Simulation summary

Task: estimate the DFT-HSE06 result for C-site B in Zr₈C₃N₄O (R3̄m, No. 166) (substitution level 1/6) (remark: doubtful: it includes the strain energy of another functional's geometry).
Answer: substitution energy 0.81 eV

Q: What does rev-vdW-DF2 give for a neutral vacancy on the Hf sublattice in Hf₆Zr₂N (Fm3̄m, No. 225) (36-atom supercell)?
A: The DOS near E_F (about ±0.4 eV) is 1.048 states/eV per atom.

Q: What does HISS give for the (11-20) surface of GaAl3N2P2 (P3m1) (5.2 Å film) (remark: doubtful: it includes the strain energy of another functional's geometry)?
A: The surface energy per unit area is 0.83 J/m2.

Task: estimate the PBEsol+DMFT result for a neutral Mo antisite on the Mn site in MoMnIr₂ (P4/mmm, No. 123) (32-atom supercell).
Answer: maximum dynamically screened moment of a d shell in the paramagnetic state 1.233 μB and largest instantaneous d-electron local moment 2.338 μB